Simulation summary

Crystal & System & Theory & Remark & Result \\
\hline
adsorbate-free W(100) & one impact of a neutral 15 eV He atom, normally incident, aimed 1.29 Å from one top-layer W atom and 1.64 Å from another, substrate temperature 0 K, depths relative to the highest substrate atom, negative above it & r2SCAN molecular dynamics & one trajectory, not a mean & ΔE_pot(t = 17.3 fs) 10.14 eV; ΔE_pot(t = 23.1 fs) 10.52 eV; ΔE_pot(t = 32.9 fs) 11.53 eV; ΔE_pot(t = 42 fs) 4.34 eV; ΔE_pot(t = 51 fs) 1.69 eV; ΔE_pot(t = 59.3 fs) 1.77 eV \\
fluorine-terminated silicon (100) in the 2×1 reconstruction (one F at each end of every dimer) & one impact of a neutral 25 eV Ar atom, incident along the normal, on a line that passes 1.28 Å from F 1.5 Å above the top and 1.26 Å from Si at the top, slab at 0 K, depths below the host's highest atom, negative above it & r2SCAN molecular dynamics & one trajectory, not a mean & ΔE_pot(t = 33.6 fs) 3.81 eV; ΔE_pot(t = 41.8 fs) 9.40 eV; ΔE_pot(t = 80.9 fs) 12.46 eV; ΔE_pot(t = 140 fs) 17.91 eV; ΔE_pot(t = 161 fs) 16.43 eV; ΔE_pot(t = 203 fs) 15.03 eV \\